LaCO (C2/m) by G0W0@r2SCAN -> calculated Eg^QP (G₀W₀) 5.12 eV